the reaction CH3CH2I* → CH2CH2I* + H* on Mo(110) precovered with 10.7 O per nm², 1.12 nm² cell / harmonic transition-state theory on r2SCAN+rVV10//rev-vdW-DF2 (remark: the same calculation in rev-vdW-DF2 missed its lab check on clean surfaces' barriers; the layer rearranges into a higher form than its reference, and a lower one may exist; the layer rearranges into a lower form than its reference; the layer has a lower arrangement that the search missed; the barrier may be too high, as the path starts above the reactants' lowest state; further bonds break past the saddle) / log10(k_rev/s⁻¹) at 300 °C, per site at unit coverages 4.8
the reaction Ru(CH3)Cp(CO)2* → Ru(cyclo[CCHCHCHCH])(CH3)(CO)2* + H* on Ru(0001) / harmonic transition-state theory on RPBE//rev-vdW-DF2 (remark: a ligand is bound by another atom than usual; an adsorbate's ring lies on the surface, and has nearly left its metal; it probably has a faster way to split) / log10(k_rev/s⁻¹) at 300 °C, per site at unit coverages -1.2
reaction Mo((CH3)3CN)2(N(CH3)2)2(NH3)* → Mo((CH3)3CN)2(N(CH3)2)2(NH2)* + H* on Mo/N-terminated β-Mo2N(001) / harmonic transition-state theory on RPBE//rev-vdW-DF2 (remark: a much lower path may exist) / log10(k_rev/s⁻¹) at 300 °C, per site at unit coverages -4.3
the reaction H2* → 2 H* on Al-terminated RuAl(100) precovered with 5.6 I per nm², 1.07 nm² cell / harmonic transition-state theory on optB88-vdW//rev-vdW-DF2 (remark: the same calculation in rev-vdW-DF2 missed its lab check on clean surfaces' barriers) / log10(k_rev/s⁻¹) at 300 °C, per site at unit coverages 3.2 / log10 γ (reaction probability per gas-phase collision with the surface, no blocking by the layer, 300 °C) -9.7
the reaction Ir(CH2CHCHCH2)(Cp)* → Ir(cyclo[CCHCHCHCH])(CH2CHCHCH2)* + H* on Ir(100) / harmonic transition-state theory on rev-vdW-DF2 (remark: this method missed its lab check on barriers; an adsorbate's ring lies on the surface, and has nearly left its metal) / log10(k_rev/s⁻¹) at 300 °C, per site at unit coverages -29.2
surface reaction W(C2H5)Br4* + H* ⟶ WBr4* + C2H6* on the W(110) slab / harmonic transition-state theory on optB88-vdW//rev-vdW-DF2 (remark: the same calculation in rev-vdW-DF2 missed its lab check on barriers; only an estimate, as no saddle converged; a reactant or product has no intact minimum) / log10(k_rev/s⁻¹) at 300 °C, per site at unit coverages -1.9
reaction cyclo[C(CH3)(SiCl3)CHCHCHCH]* → cyclo[C(CH3)(SiCl2)CHCHCHCH]* + Cl* on Si-terminated ZrSi2(021) (axes c < a < b) / harmonic transition-state theory on RPBE//rev-vdW-DF2 / log10(k_rev/s⁻¹) at 300 °C, per site at unit coverages -5.5 / log10 of the probability of reaction per surface impingement from the gas at 300 °C -21.7
the reaction Mo(CO)6* → Mo(CO)5* + CO* on Si-terminated Mo5Si3(110) / harmonic transition-state theory on RPBE//rev-vdW-DF2 (remark: a ligand is bound by another atom than usual) / log10(k_rev/s⁻¹) at 300 °C, per site at unit coverages -10.3
CH3C(CH)NH2* → CH2C(CH)NH2* + H* step on a θ-CuAl2(101) slab with mixed Al/Cu termination / harmonic transition-state theory on r2SCAN+rVV10//rev-vdW-DF2 (remark: the same calculation in rev-vdW-DF2 missed its lab check on barriers; the surface itself rearranges) / log10(k_rev/s⁻¹) at 300 °C, per site at unit coverages 5.0
Si3H8* + Br* → SiH3SiH2SiH2* + HBr* on Si-terminated Mo3Si(110) with a Br precoverage of 7.4 per nm², 1.35 nm² of surface per periodic cell / harmonic transition-state theory on r2SCAN+rVV10//rev-vdW-DF2 (remark: the same calculation in rev-vdW-DF2 missed its lab check on clean surfaces' barriers; the barrier may be too high, as the path starts above the reactants' lowest state; the layer rearranges into a higher form than its reference, and a lower one may exist) / log10(k_rev/s⁻¹) at 300 °C, per site at unit coverages -5.2
reaction SiH2I2* → SiHI2* + H* on Si-terminated MnP-type RhSi(011) (axes b < a < c) precovered with 4.4 CH2CHCH2 per nm², 1.58 nm² of surface per periodic cell / harmonic transition-state theory on r2SCAN+rVV10//rev-vdW-DF2 (remark: the same calculation in rev-vdW-DF2 missed its lab check on clean surfaces' barriers; the layer rearranges into a higher form than its reference, and a lower one may exist; the barrier may be too low, as DFT didn't follow the whole path) / log10(k_rev/s⁻¹) at 300 °C, per site at unit coverages -4.5
surface reaction SiH2Cl2* → SiH2Cl* + Cl* on NiSi (111), Ni/Si-terminated, carrying 6.9 Cl per nm² beforehand, 1.16 nm² of surface per periodic cell / harmonic transition-state theory on r2SCAN+rVV10//rev-vdW-DF2 (remark: the same calculation in rev-vdW-DF2 missed its lab check on clean surfaces' barriers; the layer rearranges into a higher form than its reference, and a lower one may exist) / log10(k_rev/s⁻¹) at 300 °C, per site at unit coverages 1.0
TaF* → Ta* + F* on Al3Ta(110), Al termination, C precoverage 9.3 nm⁻², 1.4 nm² of surface per periodic cell / harmonic transition-state theory on RPBE//rev-vdW-DF2 (remark: the surface itself rearranges; the layer rearranges into a lower form than its reference; the layer has a lower arrangement that the search missed; the barrier may be too high, as the path starts above the reactants' lowest state; the saddle has no imaginary mode on a rigid slab; counts from the reactant's rearranged layer; the top may be too high, as its layer is in a higher form than the reactant's; the search may have missed a lower arrangement of the layer; may include a further rebuilding of the surface; the barrier may be too low, as DFT didn't follow the whole path) / log10(k_rev/s⁻¹) at 300 °C, per site at unit coverages -8.2
the reaction Cu(hfac)(cod)* + H* → Cu(cod)* + Hhfac* on Al/Cu-terminated η2-CuAl(001) (axes b < c < a), Hhfac: hexafluoroacetylacetone (enol), cod: 1,5-cyclooctadiene, hfac: hexafluoroacetylacetonate / harmonic transition-state theory on r2SCAN+rVV10//rev-vdW-DF2 (remark: the same calculation in rev-vdW-DF2 missed its lab check on barriers; a lower path, on which other bonds change too, may exist; the path's real top is probably higher; probably too high; only an estimate, as no saddle converged) / log10(k_rev/s⁻¹) at 300 °C, per site at unit coverages -1.4
reaction Rh(cyclo[CCH2CH2CHCHCH2CH2CH])(EtCp)* → Rh(EtCp)* + cyclo[CCH2CH2CHCHCH2CH2CH]* on Rh(100) / harmonic transition-state theory on optB88-vdW//rev-vdW-DF2 (remark: the same calculation in rev-vdW-DF2 missed its lab check on barriers; a much lower path may exist; DFT didn't follow the whole path; the saddle is mainly another motion than the bond's breaking) / log10(k_rev/s⁻¹) at 300 °C, per site at unit coverages -3.2
the reaction Co(CH3C(O)CHC(CH2)O)(acac)2* → Co(acac)2* + CH3C(O)CHC(CH2)O* on Al/Co-terminated CoAl(110), acac: acetylacetonate / harmonic transition-state theory on optB88-vdW//rev-vdW-DF2 (remark: the same calculation in rev-vdW-DF2 missed its lab check on barriers; the program warned about an electronic state; close to its periodic image, so may depend on the cell's size; no saddle was found on the path) / log10(k_rev/s⁻¹) at 300 °C, per site at unit coverages 3.9
AlH(CH3)2* dissociation to Al(CH3)2* and H* on the Al/Rh-terminated RhAl(110) surface at a preadsorbed Cl coverage of 5.9 nm⁻², 1.01 nm² of surface per periodic cell / harmonic transition-state theory on optB88-vdW//rev-vdW-DF2 (remark: the same calculation in rev-vdW-DF2 missed its lab check on clean surfaces' barriers; the layer rearranges into a higher form than its reference, and a lower one may exist) / log10(k_rev/s⁻¹) at 300 °C, per site at unit coverages 12.7 / log10 γ (reaction probability per gas-phase collision with the surface, no blocking by the layer, 300 °C) 0.0
reaction HfCp2NCl* → HfCp2N* + Cl* on Hf/N-terminated HfN(100) / harmonic transition-state theory on r2SCAN+rVV10//rev-vdW-DF2 (remark: the same calculation in rev-vdW-DF2 missed its lab check on barriers; an adsorbate's ring lies on the surface, and has nearly left its metal) / log10(k_rev/s⁻¹) at 300 °C, per site at unit coverages -1.8
SiH2I2(ads) → SiH2I(ads) + I(ads) on Si-terminated NbSi2(10-12), CH3-precovered at 7.8 nm⁻², 1.53 nm² of surface per periodic cell / harmonic transition-state theory on rev-vdW-DF2 (remark: this method missed its lab check on clean surfaces' barriers; the surface itself rearranges; an adsorbed state may be short-lived; the saddle has no imaginary mode on a rigid slab; the layer rearranges into a higher form than its reference, and a lower one may exist; may include a further rebuilding of the surface; an earlier saddle may be higher) / log10(k_rev/s⁻¹) at 300 °C, per site at unit coverages -2.3
Co(N,N,N',N'-tetramethylethylenediamine)Cl2* + B* → Co(N,N,N',N'-tetramethylethylenediamine)Cl* + BCl* on Co(0001), tmeda: tetramethylethylenediamine / harmonic transition-state theory on r2SCAN+rVV10//rev-vdW-DF2 (remark: the same calculation in rev-vdW-DF2 missed its lab check on barriers; a pose with a barely broken bond is lower; its magnetic state may differ from rev-vdW-DF2's; the path may not begin at the reactant's pose; only an estimate, as no saddle converged; further bonds break past the saddle) / log10(k_rev/s⁻¹) at 300 °C, per site at unit coverages 1.4
SiF3N(CH3)2(ads) → SiF2N(CH3)2(ads) + F(ads) on CoSi2(110) with mixed Co/Si termination / harmonic transition-state theory on RPBE//rev-vdW-DF2 (remark: the saddle is mainly another motion than the bond's breaking) / log10(k_rev/s⁻¹) at 300 °C, per site at unit coverages 2.7 / log10 of the probability of reaction per surface impingement from the gas at 300 °C -16.7
reaction Al(dmap)(CH3)2* → Al(CH3)2* + dmap* on Cu(111), dmap: 1-dimethylamino-2-propoxide / harmonic transition-state theory on RPBE//rev-vdW-DF2 (remark: DFT didn't follow the whole path) / log10(k_rev/s⁻¹) at 300 °C, per site at unit coverages 8.5 / log10 of the probability of reaction per surface impingement from the gas at 300 °C -22.8
SiBr3N(CH3)2* → SiBr2N(CH3)2* + Br* on the Mo/Si-terminated (110) surface of tetragonal MoSi2 / harmonic transition-state theory on rev-vdW-DF2 (remark: this method missed its lab check on barriers; further bonds break past the saddle) / log10(k_rev/s⁻¹) at 300 °C, per site at unit coverages 5.5 / log10 of the probability of reaction per surface impingement from the gas at 300 °C 0.0
loss of one H atom from adsorbed SiH2(CH3)2 to the Pt(111) surface, leaving SiH(CH3)2* and H* / harmonic transition-state theory on r2SCAN+rVV10//rev-vdW-DF2 (remark: the same calculation in rev-vdW-DF2 missed its lab check on barriers; it probably has a faster way to split; no saddle was found on the path; a reactant or product has no intact minimum) / log10(k_rev/s⁻¹) at 300 °C, per site at unit coverages -2.1
dissociation of adsorbed AlH(CH3)2 into adsorbed AlH(CH3) and CH3 on the Al/Ni-terminated NiAl(110) surface already bearing 7.5 CH3 per nm², 0.94 nm² of surface per periodic cell / harmonic transition-state theory on optB88-vdW//rev-vdW-DF2 (remark: the same calculation in rev-vdW-DF2 missed its lab check on clean surfaces' barriers; the layer rearranges into a lower form than its reference; the barrier may be far too high, as the path may not begin at the reactant's lowest pose; counts from the reactant's rearranged layer; the top may be too high, as its layer is in a higher form than the reactant's) / log10(k_rev/s⁻¹) at 300 °C, per site at unit coverages 3.6
dissociation of adsorbed SiH2I2 into adsorbed SiHI2 and H on the Br-covered, Si-terminated TaSi2(10-12) surface (7.9 Br nm⁻²), 1.53 nm² of surface per periodic cell / harmonic transition-state theory on rev-vdW-DF2 (remark: this method missed its lab check on clean surfaces' barriers; the surface itself rearranges; the layer has a lower arrangement that the search missed; the layer rearranges into a higher form than its reference, and a lower one may exist; may include a further rebuilding of the surface; the barrier may be far too high, as the top wasn't joined to the reactant; no saddle, as the path falls straight to the products) / log10(k_rev/s⁻¹) at 300 °C, per site at unit coverages -0.4
reaction Cl2* → 2 Cl* on Si-terminated C49-TiSi2(021) (axes a < c < b) / harmonic transition-state theory on r2SCAN+rVV10//rev-vdW-DF2 (remark: the same calculation in rev-vdW-DF2 missed its lab check on barriers; no saddle, as the path falls straight to the products; a reactant or product has no intact minimum) / log10(k_rev/s⁻¹) at 300 °C, per site at unit coverages -28.5
the reaction Ni(iPr-dad)2* + O* → Ni(CH3CH(CH3)NCHCHNC(CH3)CH3)(iPr-dad)* + OH* on Ni(111), iPr-dad: 1,4-diisopropyl-1,4-diazabutadiene / harmonic transition-state theory on optB88-vdW//rev-vdW-DF2 (remark: the same calculation in rev-vdW-DF2 missed its lab check on barriers; close to its periodic image, so may depend on the cell's size) / log10(k_rev/s⁻¹) at 300 °C, per site at unit coverages -2.3
reaction Si3H8* + Cl* → SiH3SiH2SiH2* + HCl* on Si-terminated PtSi(011) (axes b < a < c) precovered with 6.3 Cl per nm², 1.58 nm² of surface per periodic cell / harmonic transition-state theory on optB88-vdW//rev-vdW-DF2 (remark: the same calculation in rev-vdW-DF2 missed its lab check on clean surfaces' barriers) / log10(k_rev/s⁻¹) at 300 °C, per site at unit coverages 0.6